Relaxed structures from a DFT study of Ag at the coincidence interface of Mo(110) with N-terminated wurtzite AlN(000-1)

They can include metastable forms and reference structures, such as a clean host or a free molecule. Learned potentials proposed many of the starting structures, and made any amorphous part.

A periodic cell (AgAl40Mo71N40), relaxed in r2SCAN with the first 32 atoms held:
152
Lattice="-2.7286 7.7175 0 -10.9142 0 0 -1.0442 -0.6612 23.7837" pbc="T T T"
N -10.884 4.419 20.343
N -5.427 4.419 20.343
N -8.123 -0.19 20.369
N -2.667 -0.19 20.369
N -10.875 1.337 20.422
N -5.418 1.337 20.422
N -8.164 2.907 20.392
N -2.707 2.907 20.392
N -13.583 5.993 20.377
N -8.126 5.993 20.377
Al -9.059 1.349 21.027
Al -3.602 1.349 21.027
Al -11.819 2.879 21.017
Al -6.362 2.879 21.017
Al -9.093 4.477 21.002
Al -3.636 4.477 21.002
Al -11.752 5.965 21.004
Al -6.295 5.965 21.004
Al -11.789 -0.212 21.061
Al -6.333 -0.212 21.061
Mo -10.664 1.088 23.52
Mo -5.207 1.088 23.52
Mo -7.94 1.014 23.633
Mo -2.483 1.014 23.633
Mo -8.805 3.602 23.628
Mo -3.348 3.602 23.628
Mo -9.786 6.134 23.608
Mo -4.329 6.134 23.608
Mo -11.526 3.683 23.651
Mo -6.069 3.683 23.651
Mo -12.526 6.201 23.652
Mo -7.07 6.201 23.652
Mo -10.526 0.434 2.019
Mo -7.812 0.431 1.996
Mo -5.071 0.431 2.015
Mo -2.356 0.431 1.998
Mo -11.419 2.986 2.007
Mo -8.708 2.984 2.014
Mo -5.959 2.987 2.009
Mo -3.25 2.985 2.019
Mo -12.35 5.563 2.033
Mo -9.611 5.576 2.039
Mo -6.895 5.562 2.026
Mo -4.15 5.58 2.033
Mo -4.16 1.699 4.231
Mo -1.427 1.708 4.247
Mo -7.798 4.278 4.242
Mo -5.072 4.279 4.246
Mo -2.342 4.281 4.241
Mo -11.436 6.859 4.241
Mo -8.713 6.857 4.244
Mo -3.259 6.861 4.236
Mo -9.621 1.707 4.252
Mo -6.889 1.708 4.251
Mo -10.519 4.273 4.253
Mo -5.976 6.85 4.257
Mo -5.982 2.988 6.448
Mo -3.27 2.966 6.428
Mo -12.334 5.583 6.428
Mo -10.522 0.424 6.474
Mo -7.797 0.423 6.48
Mo -5.074 0.416 6.481
Mo -2.346 0.414 6.472
Mo -11.46 3.005 6.486
Mo -8.7 2.992 6.482
Mo -9.62 5.567 6.472
Mo -6.891 5.557 6.466
Mo -4.148 5.555 6.501
Mo -1.447 1.632 8.714
Mo -9.647 1.714 8.705
Mo -6.931 1.685 8.722
Mo -4.158 1.722 8.687
Ag -2.315 4.242 8.733
Mo -10.457 4.295 8.711
Mo -7.792 4.27 8.672
Mo -5.093 4.273 8.705
Mo -11.435 6.846 8.728
Mo -8.671 6.845 8.708
Mo -5.966 6.85 8.723
Mo -3.246 6.864 8.704
Mo -4.074 5.456 10.818
Mo -10.591 0.376 10.903
Mo -5.147 0.384 10.882
Mo -2.285 0.431 10.88
Mo -7.751 0.451 10.86
Mo -11.596 3.007 10.886
Mo -8.839 2.953 10.909
Mo -6.106 2.989 10.909
Mo -9.542 5.475 10.891
Mo -12.167 5.609 10.929
Mo -6.728 5.589 10.893
Mo -3.39 2.862 10.958
N -6.366 -0.166 12.823
N -0.908 -0.145 12.839
N -9.03 1.353 12.753
N -3.577 1.359 12.758
N -9.08 4.418 12.872
N -3.62 4.422 12.872
N -11.771 2.913 13.034
N -6.314 2.905 13.032
N -11.828 5.975 13.016
N -6.378 5.962 13.014
Al -8.165 -0.198 13.509
Al -2.711 -0.206 13.507
Al -10.867 1.38 13.497
Al -5.411 1.367 13.493
Al -8.106 2.902 13.531
Al -2.644 2.913 13.54
Al -10.874 4.442 13.524
Al -5.412 4.442 13.52
Al -13.64 5.989 13.477
Al -8.174 5.978 13.488
N -8.14 -0.168 15.39
N -2.685 -0.171 15.388
N -10.848 1.345 15.387
N -5.392 1.341 15.383
N -8.151 2.897 15.407
N -2.693 2.897 15.413
N -10.862 4.448 15.425
N -5.404 4.445 15.424
N -13.623 5.993 15.38
N -8.168 5.991 15.385
Al -6.335 -0.185 15.998
Al -0.877 -0.183 15.993
Al -9.063 1.358 16.019
Al -3.607 1.357 16.017
Al -11.783 2.894 15.99
Al -6.327 2.892 15.986
Al -9.068 4.449 16.009
Al -3.609 4.451 16.008
Al -11.803 5.992 15.975
Al -6.345 5.989 15.974
N -11.798 -0.184 17.88
N -6.34 -0.184 17.883
N -9.077 1.357 17.903
N -3.62 1.356 17.902
N -11.805 2.882 17.887
N -6.348 2.881 17.884
N -9.066 4.447 17.892
N -3.609 4.448 17.892
N -11.802 5.993 17.869
N -6.344 5.992 17.868
Al -8.143 -0.189 18.486
Al -2.686 -0.19 18.485
Al -10.881 1.347 18.509
Al -5.424 1.347 18.51
Al -8.155 2.904 18.497
Al -2.698 2.904 18.496
Al -10.885 4.438 18.463
Al -5.428 4.438 18.462
Al -13.601 5.994 18.487
Al -8.143 5.993 18.487

A slab (AgAl40Mo72N40, net moment 5.3 μB), relaxed in r2SCAN with the first 32 atoms held:
153
Lattice="-2.7286 7.7175 0 -10.9142 0 0 0 0 34.56" pbc="T T F"
N -8.164 2.907 13.831
N -2.707 2.907 13.831
N -10.884 4.419 13.782
N -5.427 4.419 13.782
N -8.126 5.993 13.817
N -2.669 5.993 13.817
N -10.852 7.528 13.809
N -5.396 7.528 13.809
N -10.875 1.337 13.861
N -5.418 1.337 13.861
Al -9.093 4.477 14.441
Al -3.636 4.477 14.441
Al -11.752 5.965 14.443
Al -6.295 5.965 14.443
Al -9.059 1.349 14.467
Al -3.602 1.349 14.467
Al -11.819 2.879 14.457
Al -6.362 2.879 14.457
Al -9.062 7.506 14.5
Al -3.604 7.506 14.5
Mo -10.664 1.088 16.959
Mo -5.207 1.088 16.959
Mo -9.786 6.134 17.048
Mo -4.329 6.134 17.048
Mo -7.94 1.014 17.072
Mo -2.483 1.014 17.072
Mo -8.805 3.602 17.067
Mo -3.348 3.602 17.067
Mo -11.526 3.683 17.09
Mo -6.069 3.683 17.09
Mo -12.526 6.201 17.091
Mo -7.07 6.201 17.091
Ag -9.936 2.874 4.748
N -9.096 4.407 6.45
N -9.098 1.39 6.456
N -11.761 2.901 6.451
N -6.355 2.893 6.531
N -3.619 7.531 6.53
N -3.61 1.357 6.607
N -3.613 4.436 6.616
N -11.802 5.988 6.639
N -6.354 5.979 6.611
N -9.081 7.526 6.599
Al -10.889 1.343 6.936
Al -8.14 2.896 6.94
Al -2.598 2.899 6.923
Al -8.201 5.911 6.916
Al -10.924 7.609 6.927
Al -5.447 1.402 6.959
Al -10.854 4.399 6.98
Al -5.452 4.381 6.968
Al -2.727 6.038 6.97
Al -5.365 7.522 6.961
N -5.407 1.34 8.896
N -10.872 1.354 8.908
N -8.145 2.897 8.912
N -2.691 2.891 8.878
N -10.877 4.446 8.919
N -5.407 4.45 8.909
N -8.145 5.981 8.867
N -2.677 5.971 8.905
N -10.87 7.532 8.878
N -5.431 7.529 8.901
Al -9.075 1.364 9.42
Al -3.613 1.353 9.44
Al -11.791 2.888 9.422
Al -6.348 2.89 9.407
Al -9.066 4.432 9.419
Al -3.603 4.436 9.438
Al -11.788 5.987 9.437
Al -6.346 5.987 9.432
Al -9.065 7.521 9.424
Al -3.605 7.533 9.403
N -9.071 4.449 11.349
N -6.347 5.985 11.348
N -9.068 7.526 11.343
N -3.616 7.523 11.339
N -9.076 1.351 11.361
N -3.619 1.355 11.364
N -11.812 2.885 11.358
N -6.346 2.881 11.35
N -3.613 4.441 11.354
N -11.798 5.992 11.352
Al -10.882 1.341 11.898
Al -5.424 1.345 11.908
Al -8.157 2.901 11.892
Al -2.7 2.901 11.91
Al -10.884 4.434 11.877
Al -5.428 4.43 11.878
Al -8.148 5.988 11.901
Al -2.688 5.991 11.894
Al -10.87 7.532 11.899
Al -5.412 7.526 11.894
Mo -9.752 2.329 19.231
Mo -7.005 2.326 19.226
Mo -4.294 2.329 19.231
Mo -1.548 2.326 19.226
Mo -7.94 4.907 19.246
Mo -2.482 4.907 19.246
Mo -11.582 7.489 19.214
Mo -8.84 7.492 19.232
Mo -6.125 7.488 19.214
Mo -3.383 7.492 19.231
Mo -10.651 4.918 19.253
Mo -5.194 4.918 19.253
Mo -10.658 1.049 21.461
Mo -5.201 1.05 21.461
Mo -7.93 1.052 21.461
Mo -2.473 1.052 21.461
Mo -11.569 3.624 21.466
Mo -8.837 3.618 21.464
Mo -6.112 3.624 21.466
Mo -3.38 3.618 21.464
Mo -12.481 6.197 21.467
Mo -9.754 6.201 21.463
Mo -7.024 6.197 21.467
Mo -4.296 6.201 21.463
Mo -9.748 2.339 23.698
Mo -7.021 2.336 23.695
Mo -4.291 2.339 23.698
Mo -1.564 2.336 23.695
Mo -10.659 4.907 23.699
Mo -7.932 4.913 23.697
Mo -5.202 4.907 23.699
Mo -2.475 4.913 23.697
Mo -11.569 7.484 23.696
Mo -8.842 7.483 23.696
Mo -6.112 7.484 23.696
Mo -3.385 7.483 23.696
Mo -10.66 1.052 25.938
Mo -7.931 1.051 25.939
Mo -5.203 1.052 25.938
Mo -2.474 1.051 25.939
Mo -11.569 3.626 25.938
Mo -8.84 3.622 25.938
Mo -6.112 3.626 25.938
Mo -3.383 3.622 25.938
Mo -12.479 6.196 25.937
Mo -9.75 6.197 25.939
Mo -7.022 6.196 25.937
Mo -4.293 6.197 25.939
Mo -9.751 2.34 28.063
Mo -7.021 2.338 28.063
Mo -4.293 2.34 28.063
Mo -1.564 2.338 28.063
Mo -10.659 4.909 28.063
Mo -7.931 4.911 28.064
Mo -5.202 4.909 28.063
Mo -2.474 4.911 28.064
Mo -11.57 7.483 28.063
Mo -8.84 7.481 28.063
Mo -6.113 7.483 28.063
Mo -3.383 7.481 28.063

A slab (AgAl40Mo72N40, net moment 5.3 μB), relaxed in r2SCAN with the first 32 atoms held:
153
Lattice="-2.7286 7.7175 0 -10.9142 0 0 0 0 34.56" pbc="T T F"
N -8.164 2.907 13.831
N -2.707 2.907 13.831
N -10.884 4.419 13.782
N -5.427 4.419 13.782
N -8.126 5.993 13.817
N -2.669 5.993 13.817
N -10.852 7.528 13.809
N -5.396 7.528 13.809
N -10.875 1.337 13.861
N -5.418 1.337 13.861
Al -9.093 4.477 14.441
Al -3.636 4.477 14.441
Al -11.752 5.965 14.443
Al -6.295 5.965 14.443
Al -9.059 1.349 14.467
Al -3.602 1.349 14.467
Al -11.819 2.879 14.457
Al -6.362 2.879 14.457
Al -9.062 7.506 14.5
Al -3.604 7.506 14.5
Mo -10.664 1.088 16.959
Mo -5.207 1.088 16.959
Mo -9.786 6.134 17.048
Mo -4.329 6.134 17.048
Mo -7.94 1.014 17.072
Mo -2.483 1.014 17.072
Mo -8.805 3.602 17.067
Mo -3.348 3.602 17.067
Mo -11.526 3.683 17.09
Mo -6.069 3.683 17.09
Mo -12.526 6.201 17.091
Mo -7.07 6.201 17.091
Ag -1.88 1.358 4.733
N -11.829 2.87 6.442
N -3.642 7.559 6.44
N -3.579 1.357 6.456
N -6.337 2.89 6.506
N -9.066 7.531 6.501
N -9.079 1.35 6.627
N -9.084 4.432 6.614
N -3.617 4.45 6.636
N -11.808 5.985 6.604
N -6.348 5.98 6.646
Al -5.395 1.351 6.831
Al -10.931 4.366 6.928
Al -2.737 6.066 6.926
Al -10.931 1.356 6.955
Al -8.081 2.892 6.958
Al -2.676 2.863 6.981
Al -5.453 4.381 6.975
Al -8.187 6.034 6.96
Al -10.808 7.526 6.955
Al -5.404 7.567 6.98
N -10.867 1.354 8.9
N -5.401 1.351 8.872
N -8.157 2.891 8.899
N -2.689 2.905 8.917
N -10.874 4.44 8.88
N -5.408 4.447 8.912
N -8.137 5.967 8.897
N -2.684 5.986 8.874
N -10.883 7.53 8.896
N -5.417 7.523 8.917
Al -9.077 1.351 9.445
Al -3.621 1.355 9.422
Al -11.798 2.89 9.427
Al -6.33 2.875 9.395
Al -9.069 4.437 9.434
Al -3.603 4.446 9.44
Al -11.796 5.984 9.423
Al -6.335 5.986 9.445
Al -9.054 7.54 9.389
Al -3.609 7.531 9.423
N -6.352 2.883 11.344
N -11.8 5.984 11.342
N -9.069 7.527 11.331
N -3.608 7.527 11.346
N -9.076 1.353 11.368
N -3.62 1.355 11.363
N -11.805 2.884 11.357
N -9.076 4.443 11.351
N -3.614 4.451 11.357
N -6.344 5.985 11.357
Al -10.88 1.344 11.911
Al -5.424 1.343 11.898
Al -8.155 2.901 11.901
Al -2.703 2.901 11.9
Al -10.886 4.433 11.884
Al -5.429 4.43 11.879
Al -8.149 5.991 11.894
Al -2.687 5.991 11.902
Al -10.865 7.526 11.892
Al -5.413 7.53 11.893
Mo -9.752 2.329 19.231
Mo -7.005 2.326 19.226
Mo -4.295 2.329 19.231
Mo -1.548 2.326 19.226
Mo -7.94 4.907 19.246
Mo -2.482 4.907 19.246
Mo -11.582 7.489 19.214
Mo -8.84 7.492 19.232
Mo -6.125 7.488 19.214
Mo -3.383 7.492 19.232
Mo -10.651 4.918 19.254
Mo -5.194 4.918 19.253
Mo -10.658 1.049 21.461
Mo -5.201 1.049 21.461
Mo -7.931 1.052 21.461
Mo -2.473 1.052 21.461
Mo -11.569 3.624 21.467
Mo -8.837 3.618 21.464
Mo -6.112 3.624 21.466
Mo -3.38 3.618 21.464
Mo -12.481 6.197 21.467
Mo -9.754 6.201 21.463
Mo -7.024 6.197 21.467
Mo -4.297 6.201 21.463
Mo -9.748 2.338 23.698
Mo -7.021 2.336 23.695
Mo -4.291 2.338 23.698
Mo -1.564 2.336 23.695
Mo -10.659 4.907 23.699
Mo -7.932 4.913 23.697
Mo -5.202 4.907 23.699
Mo -2.475 4.913 23.697
Mo -11.569 7.483 23.696
Mo -8.842 7.483 23.696
Mo -6.112 7.483 23.696
Mo -3.385 7.483 23.696
Mo -10.66 1.051 25.938
Mo -7.931 1.051 25.939
Mo -5.203 1.051 25.938
Mo -2.474 1.051 25.939
Mo -11.57 3.625 25.938
Mo -8.84 3.622 25.939
Mo -6.113 3.625 25.938
Mo -3.383 3.622 25.939
Mo -12.48 6.195 25.937
Mo -9.75 6.196 25.939
Mo -7.023 6.195 25.937
Mo -4.293 6.196 25.939
Mo -9.751 2.339 28.063
Mo -7.021 2.336 28.063
Mo -4.294 2.339 28.063
Mo -1.564 2.336 28.063
Mo -10.659 4.908 28.063
Mo -7.931 4.91 28.064
Mo -5.202 4.908 28.063
Mo -2.474 4.91 28.064
Mo -11.571 7.482 28.063
Mo -8.84 7.479 28.063
Mo -6.113 7.482 28.063
Mo -3.383 7.479 28.063

A slab (AgAl40Mo71N40, net moment 6.3 μB), relaxed in r2SCAN with the first 32 atoms held:
152
Lattice="-2.7286 7.7175 0 -10.9142 0 0 0 0 34.56" pbc="T T F"
N -8.164 2.907 13.831
N -2.707 2.907 13.831
N -10.884 4.419 13.782
N -5.427 4.419 13.782
N -8.126 5.993 13.817
N -2.669 5.993 13.817
N -10.852 7.528 13.809
N -5.396 7.528 13.809
N -10.875 1.337 13.861
N -5.418 1.337 13.861
Al -9.093 4.477 14.441
Al -3.636 4.477 14.441
Al -11.752 5.965 14.443
Al -6.295 5.965 14.443
Al -9.059 1.349 14.467
Al -3.602 1.349 14.467
Al -11.819 2.879 14.457
Al -6.362 2.879 14.457
Al -9.062 7.506 14.5
Al -3.604 7.506 14.5
Mo -10.664 1.088 16.959
Mo -5.207 1.088 16.959
Mo -9.786 6.134 17.048
Mo -4.329 6.134 17.048
Mo -7.94 1.014 17.072
Mo -2.483 1.014 17.072
Mo -8.805 3.602 17.067
Mo -3.348 3.602 17.067
Mo -11.526 3.683 17.09
Mo -6.069 3.683 17.09
Mo -12.526 6.201 17.091
Mo -7.07 6.201 17.091
N -11.808 2.896 6.503
N -6.351 2.896 6.503
N -9.079 7.529 6.5
N -3.622 7.529 6.5
N -9.083 1.353 6.62
N -3.626 1.353 6.62
N -9.078 4.442 6.627
N -3.621 4.442 6.627
N -11.805 5.981 6.627
N -6.347 5.981 6.627
Al -10.947 1.353 6.898
Al -5.49 1.353 6.898
Al -8.089 2.896 6.956
Al -2.632 2.896 6.956
Al -10.915 4.377 6.963
Al -5.458 4.377 6.964
Al -8.186 6.047 6.955
Al -2.728 6.047 6.956
Al -10.816 7.528 6.954
Al -5.359 7.528 6.954
N -10.86 1.353 8.888
N -5.403 1.353 8.888
N -8.159 2.894 8.902
N -2.701 2.894 8.902
N -10.864 4.452 8.907
N -5.407 4.452 8.907
N -8.134 5.968 8.897
N -2.677 5.968 8.897
N -10.886 7.531 8.899
N -5.428 7.531 8.899
Al -9.081 1.353 9.442
Al -3.623 1.353 9.442
Al -11.793 2.887 9.399
Al -6.336 2.887 9.399
Al -9.064 4.439 9.444
Al -3.607 4.439 9.443
Al -11.794 5.987 9.441
Al -6.337 5.987 9.441
Al -9.06 7.531 9.393
Al -3.603 7.531 9.393
N -11.809 2.884 11.345
N -6.352 2.884 11.345
N -9.069 7.527 11.333
N -3.612 7.527 11.333
N -9.077 1.354 11.369
N -3.62 1.354 11.369
N -9.072 4.445 11.358
N -3.615 4.445 11.358
N -11.799 5.987 11.354
N -6.342 5.987 11.354
Al -10.883 1.344 11.902
Al -5.426 1.344 11.902
Al -8.156 2.901 11.903
Al -2.699 2.901 11.903
Al -10.887 4.431 11.88
Al -5.429 4.431 11.88
Al -8.147 5.992 11.896
Al -2.69 5.992 11.896
Al -10.867 7.529 11.895
Al -5.41 7.529 11.895
Mo -9.75 2.327 19.229
Mo -7.004 2.327 19.229
Mo -4.294 2.33 19.229
Mo -1.546 2.328 19.226
Mo -7.941 4.908 19.25
Mo -2.484 4.907 19.247
Mo -11.582 7.487 19.215
Mo -8.84 7.493 19.232
Mo -6.126 7.491 19.216
Mo -3.383 7.493 19.235
Mo -10.652 4.918 19.251
Mo -5.196 4.921 19.251
Mo -10.657 1.049 21.459
Mo -5.203 1.048 21.469
Mo -7.93 1.052 21.46
Mo -2.479 1.055 21.463
Mo -11.568 3.621 21.459
Mo -8.843 3.622 21.466
Mo -6.107 3.621 21.469
Mo -3.382 3.622 21.456
Mo -12.476 6.195 21.468
Mo -9.753 6.204 21.471
Mo -7.025 6.198 21.467
Mo -4.298 6.203 21.461
Mo -9.746 2.342 23.7
Mo -7.025 2.336 23.69
Mo -4.293 2.332 23.706
Mo -1.563 2.342 23.686
Mo -10.659 4.916 23.707
Mo -7.929 4.915 23.693
Mo -5.206 4.906 23.702
Mo -2.475 4.909 23.688
Mo -11.571 7.488 23.698
Mo -8.843 7.484 23.7
Mo -6.111 7.481 23.698
Mo -3.385 7.484 23.681
Mo -2.457 1.043 25.939
Mo -10.669 1.063 25.918
Mo -5.205 1.061 25.924
Mo -11.57 3.636 25.941
Mo -8.832 3.623 25.921
Mo -6.12 3.627 25.921
Mo -3.383 3.614 25.94
Mo -12.498 6.206 25.937
Mo -9.749 6.19 25.927
Mo -4.285 6.188 25.919
Mo -7.917 1.041 25.954
Mo -7.037 6.209 25.952
Mo -4.323 2.326 28.033
Mo -1.542 2.347 28.048
Mo -10.632 4.924 28.033
Mo -2.498 4.904 28.049
Mo -11.68 7.494 28.037
Mo -6.004 7.475 28.035
Mo -9.755 2.335 28.064
Mo -7.105 2.425 28.072
Mo -7.85 4.825 28.071
Mo -5.198 4.915 28.062
Mo -3.383 7.482 28.082
Ag -8.842 7.484 28.414

A slab (AgAl40Mo71N40, net moment 5.2 μB), relaxed in r2SCAN with the first 32 atoms held:
152
Lattice="-2.7286 7.7175 0 -10.9142 0 0 0 0 34.56" pbc="T T F"
N -8.164 2.907 13.831
N -2.707 2.907 13.831
N -10.884 4.419 13.782
N -5.427 4.419 13.782
N -8.126 5.993 13.817
N -2.669 5.993 13.817
N -10.852 7.528 13.809
N -5.396 7.528 13.809
N -10.875 1.337 13.861
N -5.418 1.337 13.861
Al -9.093 4.477 14.441
Al -3.636 4.477 14.441
Al -11.752 5.965 14.443
Al -6.295 5.965 14.443
Al -9.059 1.349 14.467
Al -3.602 1.349 14.467
Al -11.819 2.879 14.457
Al -6.362 2.879 14.457
Al -9.062 7.506 14.5
Al -3.604 7.506 14.5
Mo -10.664 1.088 16.959
Mo -5.207 1.088 16.959
Mo -9.786 6.134 17.048
Mo -4.329 6.134 17.048
Mo -7.94 1.014 17.072
Mo -2.483 1.014 17.072
Mo -8.805 3.602 17.067
Mo -3.348 3.602 17.067
Mo -11.526 3.683 17.09
Mo -6.069 3.683 17.09
Mo -12.526 6.201 17.091
Mo -7.07 6.201 17.091
Ag -7.258 7.566 4.748
N -3.638 1.317 6.454
N -11.81 2.882 6.523
N -11.79 5.981 6.518
N -6.364 6.007 6.456
N -9.029 7.532 6.457
N -9.063 1.336 6.61
N -6.342 2.902 6.609
N -9.083 4.437 6.641
N -3.619 4.43 6.609
N -3.62 7.516 6.634
Al -2.684 2.817 6.887
Al -10.945 4.429 6.925
Al -5.469 4.495 6.928
Al -10.812 7.469 6.883
Al -5.407 1.339 6.973
Al -10.899 1.391 6.966
Al -8.13 2.889 7.002
Al -8.13 6.022 6.975
Al -2.624 5.976 6.957
Al -5.471 7.522 6.976
N -10.863 1.337 8.901
N -5.414 1.359 8.915
N -8.151 2.896 8.919
N -2.699 2.897 8.873
N -10.862 4.434 8.9
N -5.416 4.442 8.889
N -8.147 5.977 8.913
N -2.698 5.979 8.893
N -10.863 7.543 8.873
N -5.407 7.532 8.915
Al -9.065 1.339 9.444
Al -3.612 1.359 9.425
Al -11.804 2.892 9.394
Al -6.331 2.894 9.433
Al -9.073 4.447 9.448
Al -3.612 4.431 9.424
Al -11.785 5.991 9.384
Al -6.338 5.988 9.424
Al -9.066 7.533 9.418
Al -3.61 7.521 9.443
N -11.811 2.881 11.344
N -3.615 4.444 11.349
N -11.799 5.988 11.328
N -6.34 5.986 11.348
N -9.07 7.528 11.347
N -9.077 1.353 11.368
N -3.619 1.355 11.363
N -6.352 2.888 11.361
N -9.073 4.443 11.363
N -3.608 7.527 11.357
Al -10.882 1.347 11.908
Al -5.423 1.345 11.904
Al -8.159 2.901 11.907
Al -2.701 2.9 11.899
Al -10.891 4.433 11.871
Al -5.426 4.436 11.882
Al -8.145 5.99 11.894
Al -2.683 5.987 11.892
Al -10.869 7.524 11.893
Al -5.413 7.529 11.893
Mo -9.751 2.327 19.229
Mo -7.004 2.327 19.229
Mo -4.293 2.329 19.23
Mo -1.546 2.327 19.227
Mo -7.941 4.907 19.249
Mo -2.484 4.907 19.247
Mo -11.581 7.488 19.214
Mo -8.84 7.492 19.231
Mo -6.127 7.49 19.214
Mo -3.384 7.492 19.236
Mo -10.653 4.918 19.251
Mo -5.196 4.92 19.251
Mo -10.656 1.047 21.459
Mo -7.929 1.05 21.46
Mo -5.203 1.048 21.468
Mo -2.48 1.057 21.465
Mo -11.567 3.621 21.459
Mo -8.843 3.622 21.468
Mo -6.107 3.62 21.471
Mo -3.383 3.622 21.456
Mo -12.476 6.192 21.471
Mo -9.753 6.203 21.469
Mo -7.026 6.2 21.466
Mo -4.3 6.204 21.46
Mo -9.747 2.341 23.697
Mo -7.025 2.335 23.69
Mo -4.297 2.326 23.713
Mo -1.564 2.34 23.679
Mo -10.655 4.92 23.714
Mo -7.929 4.914 23.693
Mo -5.205 4.905 23.699
Mo -2.475 4.91 23.682
Mo -11.568 7.487 23.697
Mo -8.843 7.483 23.71
Mo -6.114 7.481 23.698
Mo -3.385 7.484 23.682
Mo -7.909 1.034 25.946
Mo -2.46 1.043 25.94
Mo -10.663 1.056 25.916
Mo -11.566 3.634 25.941
Mo -8.83 3.62 25.917
Mo -6.124 3.629 25.916
Mo -3.388 3.614 25.94
Mo -12.495 6.204 25.938
Mo -7.046 6.214 25.943
Mo -4.291 6.193 25.917
Mo -5.216 1.054 25.951
Mo -9.739 6.196 25.953
Mo -4.278 2.387 28.007
Mo -10.677 4.862 28.006
Mo -11.632 7.454 28.014
Mo -6.055 7.514 28.012
Mo -9.744 2.296 28.056
Mo -1.527 2.336 28.051
Mo -7.087 2.434 28.055
Mo -7.868 4.813 28.054
Mo -2.513 4.913 28.052
Mo -5.21 4.952 28.055
Mo -3.383 7.481 28.068

A slab (AgAl40Mo72N40, net moment 6.3 μB), relaxed in r2SCAN with the first 32 atoms held:
153
Lattice="-2.7286 7.7175 0 -10.9142 0 0 0 0 34.56" pbc="T T F"
N -8.164 2.907 13.831
N -2.707 2.907 13.831
N -10.884 4.419 13.782
N -5.427 4.419 13.782
N -8.126 5.993 13.817
N -2.669 5.993 13.817
N -10.852 7.528 13.809
N -5.396 7.528 13.809
N -10.875 1.337 13.861
N -5.418 1.337 13.861
Al -9.093 4.477 14.441
Al -3.636 4.477 14.441
Al -11.752 5.965 14.443
Al -6.295 5.965 14.443
Al -9.059 1.349 14.467
Al -3.602 1.349 14.467
Al -11.819 2.879 14.457
Al -6.362 2.879 14.457
Al -9.062 7.506 14.5
Al -3.604 7.506 14.5
Mo -10.664 1.088 16.959
Mo -5.207 1.088 16.959
Mo -9.786 6.134 17.048
Mo -4.329 6.134 17.048
Mo -7.94 1.014 17.072
Mo -2.483 1.014 17.072
Mo -8.805 3.602 17.067
Mo -3.348 3.602 17.067
Mo -11.526 3.683 17.09
Mo -6.069 3.683 17.09
Mo -12.526 6.201 17.091
Mo -7.07 6.201 17.091
N -11.808 2.897 6.504
N -6.351 2.896 6.503
N -9.079 7.529 6.499
N -3.622 7.529 6.5
N -9.083 1.353 6.619
N -3.626 1.354 6.618
N -9.078 4.442 6.627
N -3.621 4.442 6.627
N -11.805 5.981 6.627
N -6.347 5.981 6.627
Al -10.946 1.353 6.898
Al -5.49 1.353 6.897
Al -8.089 2.897 6.956
Al -2.632 2.897 6.956
Al -10.915 4.377 6.964
Al -5.458 4.376 6.963
Al -8.186 6.047 6.955
Al -2.729 6.047 6.955
Al -10.816 7.528 6.953
Al -5.359 7.528 6.953
N -10.86 1.353 8.888
N -5.403 1.353 8.887
N -8.159 2.893 8.902
N -2.702 2.893 8.902
N -10.864 4.452 8.907
N -5.407 4.452 8.907
N -8.134 5.968 8.896
N -2.677 5.968 8.897
N -10.886 7.531 8.899
N -5.429 7.531 8.899
Al -9.081 1.353 9.442
Al -3.624 1.353 9.442
Al -11.793 2.887 9.399
Al -6.336 2.887 9.399
Al -9.064 4.439 9.444
Al -3.607 4.439 9.443
Al -11.794 5.987 9.441
Al -6.337 5.987 9.441
Al -9.06 7.531 9.393
Al -3.603 7.531 9.393
N -11.809 2.884 11.345
N -6.352 2.884 11.345
N -9.069 7.527 11.333
N -3.612 7.527 11.333
N -9.077 1.354 11.369
N -3.62 1.354 11.369
N -9.072 4.445 11.358
N -3.615 4.445 11.358
N -11.799 5.987 11.354
N -6.342 5.986 11.354
Al -10.883 1.344 11.901
Al -5.426 1.344 11.902
Al -8.156 2.901 11.903
Al -2.699 2.901 11.903
Al -10.887 4.431 11.88
Al -5.429 4.43 11.88
Al -8.147 5.993 11.896
Al -2.69 5.992 11.896
Al -10.867 7.529 11.895
Al -5.41 7.529 11.895
Mo -9.752 2.329 19.232
Mo -7.005 2.327 19.226
Mo -4.294 2.328 19.232
Mo -1.548 2.327 19.227
Mo -7.94 4.907 19.246
Mo -2.482 4.907 19.247
Mo -11.582 7.489 19.215
Mo -8.84 7.493 19.233
Mo -6.125 7.488 19.214
Mo -3.382 7.492 19.232
Mo -10.651 4.919 19.253
Mo -5.194 4.918 19.255
Mo -10.658 1.049 21.463
Mo -5.201 1.05 21.46
Mo -7.931 1.052 21.462
Mo -2.473 1.051 21.462
Mo -11.568 3.624 21.468
Mo -8.838 3.619 21.465
Mo -6.112 3.624 21.466
Mo -3.379 3.618 21.465
Mo -12.481 6.197 21.469
Mo -9.755 6.201 21.464
Mo -7.024 6.198 21.467
Mo -4.295 6.201 21.464
Mo -9.75 2.34 23.698
Mo -7.022 2.337 23.695
Mo -4.29 2.338 23.698
Mo -1.562 2.335 23.695
Mo -10.661 4.908 23.701
Mo -7.933 4.914 23.697
Mo -5.202 4.91 23.699
Mo -2.474 4.913 23.699
Mo -11.57 7.484 23.698
Mo -8.842 7.482 23.697
Mo -6.111 7.483 23.696
Mo -3.383 7.483 23.699
Mo -5.201 1.048 25.935
Mo -2.464 1.043 25.941
Mo -10.663 1.055 25.942
Mo -7.922 1.07 25.919
Mo -11.567 3.623 25.942
Mo -8.849 3.631 25.941
Mo -6.114 3.629 25.935
Mo -3.391 3.604 25.917
Mo -12.479 6.196 25.945
Mo -9.748 6.197 25.942
Mo -7.022 6.196 25.939
Mo -4.293 6.197 25.943
Mo -11.544 7.512 28.05
Mo -9.76 2.35 28.078
Mo -7.019 2.341 28.051
Mo -4.295 2.337 28.052
Mo -1.554 2.328 28.078
Mo -10.658 4.909 28.111
Mo -7.936 4.918 28.073
Mo -5.202 4.911 28.071
Mo -2.498 4.881 28.052
Mo -8.84 7.48 28.072
Mo -6.107 7.477 28.072
Mo -3.384 7.482 28.112
Ag -12.497 6.211 30.271
